| Compound | Space group | Functional | Net magnetic moment [μB per atom] |
|---|---|---|---|
| ordered Ag5Ge0.125Si0.875O4 | Cm, No. 8 | r²SCANh | 0.00 |
| SrSnGeO5 | P-1, No. 2 | r²SCAN+rVV10 | 0.00 |
| Y12Bi3NbO28 | C2/m, No. 12 | r²SCANh | 0.00 |
| InGa26N27 | Fm-3m, No. 225 | r²SCANh | 0.00 |
| CdAsP | Pna2_1, No. 33 | r²SCANh | 0.00 |
| SrRh4As12 | Im-3 | DFT-r2SCAN | 0.00 |
| OsSi7O16 | P1, No. 1 | DFT-r2SCAN | 0.00 |
| Zn3BeS4 | R3m, No. 160 | DFT-HSE06 | 0.00 |